DFT results

Task: estimate the r²SCAN result for SrYAuSe2S (space group Cmcm).
Answer: electron mass (along a) 0.33 m_e, electron mass (along b) 0.35 m_e and electron mass (along c) 0.42 m_e

Task: estimate the r²SCAN+rVV10 result for monoclinic RbTaOI4 (space group C2).
Answer: electron mass (at 10° from c) 0.71 m_e, electron mass (along b) 4.0 m_e and electron mass (at 10° from the normal to the bc plane) 4.9 m_e

Q: What does r²SCAN+rVV10 give for rhombohedral sodium yttrium neptunium telluride Na3Y3NpTe8 (space group R-3m)?
A: The electron mass (in the ab plane) is 2.5 m_e.

Q: What does r²SCAN give for ilmenite-type CuVO3 (space group R-3)?
A: The electron mass (in the ab plane) is 2.0 m_e and the electron mass (along c) is 5.7 m_e.

Task: estimate the r²SCAN+rVV10 result for C14H16AlNS2 (space group P-1).
Answer: electron mass (at 15° from c) 12 m_e and electron mass (at 19° from the normal to the ac plane) 47 m_e

Q: What does r²SCAN+rVV10 give for monoclinic C2H2F5N3S (space group P2_1/c)?
A: The electron mass (along b) is 1.8 m_e, the electron mass (at 2° from the normal to the ab plane) is 1.8 m_e and the electron mass (at 2° from a) is 2.6 m_e.

Task: estimate the r²SCAN+U+rVV10 result for (NH4)2CrF5·6H2O (space group P-3c1).
Answer: electron mass (in the ab plane) 35 m_e and electron mass (along c) 27 m_e

Q: What does r²SCAN give for KLiZnO2 (space group C2/m)?
A: The electron mass (along b) is 0.36 m_e, the electron mass (at 15° from c) is 0.42 m_e and the electron mass (at 15° from the normal to the bc plane) is 0.47 m_e.

Q: What does r²SCAN give for MgZnF4 (space group Pnc2)?
A: The electron mass (along c) is 0.51 m_e, the electron mass (along a) is 0.52 m_e and the electron mass (along b) is 0.54 m_e.

Q: What does r²SCAN give for Li2YPO (space group P4/mmm)?
A: The electron mass (in the ab plane) is 0.059 m_e and the electron mass (along c) is 9.6 m_e.

Task: estimate the r²SCAN result for CeSc2WO8 (space group Cmmm).
Answer: electron mass (along c) 49 m_e and electron mass (along b) 49 m_e

Q: What does r²SCAN+rVV10 give for orthorhombic PbIBr (space group Pnma)?
A: The electron mass (along b) is 0.31 m_e, the electron mass (along a) is 0.60 m_e and the electron mass (along c) is 0.62 m_e.

Q: What does r²SCAN+rVV10 give for orthorhombic potassium barium iodide KBaI3 (space group Cmcm)?
A: The electron mass (along a) is 0.42 m_e, the electron mass (along b) is 0.96 m_e and the electron mass (along c) is 1.9 m_e.

Task: estimate the r²SCAN+U+rVV10 result for trigonal cesium calcium manganese iodide Cs2CaMnI6 (space group P-3m1).
Answer: electron mass (in the ab plane) 1.9 m_e and electron mass (along c) 5.9 m_e

Task: estimate the r²SCAN+U+rVV10 result for triclinic lithium thallium vanadium bromide LiTl2VBr6 (space group P-1).
Answer: electron mass (at 3° from b) 3.8 m_e and electron mass (at 20° from [10−1]) 22 m_e

Task: estimate the r²SCAN+rVV10 result for monoclinic C8H5FeNO2S (space group P2_1/m).
Answer: electron mass (along [101]) 3.0 m_e and electron mass (along b) 42 m_e

Q: What does r²SCAN give for tetragonal lithium barium hafnium fluoride LiBaHf2F11 (space group I4/m)?
A: The electron mass (in the ab plane) is 8.0 m_e and the electron mass (along c) is 21 m_e.

Q: What does r²SCAN give for orthorhombic lanthanum copper tin sulfide LaCuSnS3 (space group Pnma)?
A: The electron mass (along b) is 0.23 m_e, the electron mass (along a) is 0.93 m_e and the electron mass (along c) is 1.2 m_e.

Q: What does r²SCAN+rVV10 give for Eu2SBr2 (space group R-3m)?
A: The electron mass (in the ab plane) is 0.43 m_e and the electron mass (along c) is 27 m_e.

Q: What does r²SCAN give for tetragonal lithium barium plutonium oxide Li2BaPu2O7 (space group I4/mmm)?
A: The electron mass (in the ab plane) is 7.5 m_e.

Q: What does r²SCAN give for TaVO5 (space group P4/n)?
A: The electron mass (in the ab plane) is 0.72 m_e and the electron mass (along c) is 13 m_e.

Task: estimate the r²SCAN+U result for rhombohedral Ba2La2NiW2O12 (space group R-3m).
Answer: electron mass (in the ab plane) 2.0 m_e and electron mass (along c) 27 m_e

Q: What does r²SCAN give for trigonal ZnSiTeO6 (space group P-31c)?
A: The electron mass (in the ab plane) is 0.33 m_e and the electron mass (along c) is 0.48 m_e.

Task: estimate the r²SCAN result for NaLiSc2F8 (space group Cmmm).
Answer: electron mass (along c) 2.9 m_e, electron mass (along b) 11 m_e and electron mass (along a) 16 m_e

Q: What does r²SCAN+rVV10 give for monoclinic gallium sulfide GaS (space group C2/m)?
A: The electron mass (along b) is 0.28 m_e, the electron mass (at 4° from [101]) is 0.38 m_e and the electron mass (at 23° from c) is 0.55 m_e.

Q: What does r²SCAN give for Bi3Mg2Sb3O14 (space group R-3m)?
A: The electron mass (in the ab plane) is 0.82 m_e and the electron mass (along c) is 1.6 m_e.

Task: estimate the r²SCAN+rVV10 result for C8H7FO3 (space group C2).
Answer: electron mass (along a) 0.70 m_e and electron mass (along b) 1.0 m_e

Task: estimate the r²SCAN+rVV10 result for triclinic C14H12BBrF4O2 (space group P-1).
Answer: electron mass (at 5° from [10−1]) 9.6 m_e and electron mass (at 9° from [101]) 37 m_e

Task: estimate the r²SCAN+rVV10 result for monoclinic potassium manganese chromium selenide K2MnCr2Se6 (space group C2/m).
Answer: electron mass (at 5° from c) 1.7 m_e and electron mass (across that direction) 0.95 m_e

Q: What does r²SCAN+rVV10 give for trigonal TlMgSbCl6 (space group P312)?
A: The electron mass (in the ab plane) is 1.3 m_e and the electron mass (along c) is 0.92 m_e.

Q: What does r²SCAN give for monoclinic Ru(TeO3)2 (space group P2_1/c)?
A: The electron mass (at 20° from the normal to the bc plane) is 12 m_e, the electron mass (along [10−1]) is 17 m_e and the electron mass (along b) is 21 m_e.

Task: estimate the r²SCAN+rVV10 result for trigonal potassium lead terbium bromide KPbTbBr6 (space group P-31c).
Answer: electron mass (in the ab plane) 4.3 m_e and electron mass (along c) 4.7 m_e